Simulation summary

Nd2MoTe4O14 (#2) / r²SCAN (remark: 4f levels left out) / formation energy relative to the convex hull: 5 meV atom⁻¹ / crystallographic density Dx: 5.49 g/cm^3 / energy of formation including the spin-orbit interaction: -1.986 eV per atom
YRhZn11 (#12) / r²SCAN / volume: 15 Å3/atom
K2RuBr2Cl4 (#69) / r2SCAN+rVV10 / formation energy relative to the convex hull: 3 meV atom⁻¹ / atomisation energy per atom: 3.26 eV per atom / crystallographic density Dx: 3.34 g/cm^3
KAsO3 (#60) / r²SCAN / formation energy from the elements: -1.7 eV per atom
La2Sb2TeS (#99) / r2SCAN+rVV10 / real part of the dielectric function at 633 nm: 3.1 / ε2 at 633 nm: 4.1
SrAg2GeF8 (#10) / r²SCAN / single-crystal elastic constant C11: 70.7 GPa / single-crystal elastic constant C12: 40.6 GPa / single-crystal elastic constant C13: 24.9 GPa / single-crystal elastic constant C22: 113 GPa / single-crystal elastic constant C23: 43.0 GPa / single-crystal elastic constant C33: 71.3 GPa
Ti3ZnAl (#63) / r²SCAN / magnetic moment per atom: 0.0 μB/atom
Y4Nb2In3C3 (C2/c) / r²SCAN / Y 4d contribution to N(EF) in states per eV per Y atom: 0.47 / Nb 4d contribution to N(EF) in states per eV per Nb atom: 0.68 / In 5s contribution to N(EF) in states per eV per In atom: 0.042 / In 5p contribution to N(EF) in states per eV per In atom: 0.25 / C 2p contribution to N(EF) in states per eV per C atom: 0.12
TlAgCu2Br4 (I222) / r2SCAN+rVV10 / average QTAIM charge of Tl: 0.70 e / average QTAIM charge of Ag: 0.49 e / average QTAIM charge of Cu: 0.46 e / average QTAIM charge of Br: -0.53 e
SrLa7 (Fm-3m) / r²SCAN / La 5d contribution to N(EF) in states per eV per La atom: 1.22 / La 4f contribution to N(EF) in states per eV per La atom: 0.12 / Sr 4d contribution to N(EF) in states per eV per Sr atom: 0.51
Zr2PdPtAl2 (#187) / r²SCAN / energy width ΔE of the hyperbolic window: 0.00 eV / average imaginary part of the interband relative permittivity (800–2500 nm): 33
Sc4Ni2IrCu (R-3m), 193Ir Mössbauer spectrum / r²SCAN / Ir isomer shift δ (vs. Ir metal): 2.12 mm/s
Li2EuMg2Ge2 (#166) / r²SCAN / net magnetization: 0.56 T / DOS spin polarization at EF: 95 %
RuRh4Pt4 (#139) / r²SCAN / magnetic moment per atom: 0.2 μB/atom
Sr2IrCu3Sn4 (#115) / r²SCAN / first-neighbor distance r(Cu–Sn): 2.61 Å / first-neighbor distance r(Ir–Sn): 2.64 Å / first-neighbor distance r(Sr–Sn): 3.45 Å
La3NiSiS7 (#1) / r²SCAN / mh at 4° to [001]: 13 m₀
K2BaInAs2 (Pmc21) / r2SCAN+rVV10 / small-sphere absorption in water over the 400–700 nm range: 11 μm²/μm³ / small-sphere absorption in water over the 700–1350 nm range: 5.0 μm²/μm³
Ca2Ir4Ge3As (#115) / r²SCAN / single-crystal elastic constant C11: 194 GPa / single-crystal elastic constant C12: 127 GPa / single-crystal elastic constant C13: 123 GPa / single-crystal elastic constant C33: 206 GPa / single-crystal elastic constant C44: 44.3 GPa / single-crystal elastic constant C66: 51.2 GPa
Mn3Fe (Pmmm) / r²SCAN / magnetic moment per atom: 1.4 μB/atom
Ti3CBi (#63) / r²SCAN / real part of the dielectric function at 633 nm: 3.1 / ε2 at 633 nm: 16
TbMn4Al8 (#139) / r²SCAN / electric field gradient Vzz at Mn: -3.09 ×10²¹ V/m² / EFG asymmetry (Mn): 0.47 / absolute value of the nuclear quadrupole coupling constant of manganese: 24.7 MHz / max. NQR freq. (Mn): 7.11 MHz
Ba2P6O17 (#4) / r²SCAN / formation energy from the elements: -2.6 eV per atom
Au2ZnSn (P21/m) / r²SCAN / resistivity–mean free path product along the worst axis: 12.2 ×10⁻¹⁶ Ω m²
YNbAsO (#129) / r²SCAN / electric field gradient Vzz at As: -2.68 ×10²¹ V/m² / EFG asymmetry (As): 0.00 / absolute value of the nuclear quadrupole coupling constant of arsenic: 20.1 MHz / max. NQR freq. (As): 10.1 MHz / electric field gradient Vzz at O: 1.07 ×10²¹ V/m² / EFG asymmetry (O): 0.00